First-principles data

Formula; System; Theory; Remark; Transition level above valence band of GaAs (0/-1) [eV]; Transition level above valence band of GaAs (-1/-2) [eV]
O monovacancy near the interface of Al2O3-capped, Ga-terminated GaAs(001); 0.1 Å into the amorphous Al2O3 from interface 2, the lower cation-terminated (001) face of GaAs against Al2O3, at a site bonded to 1 Al + 2 Ga; r2SCAN; "one site in one model; one charge is only metastable; the glass itself may hold the carrier; the same calculation in HSE06 missed its lab check"; 1.19; 1.39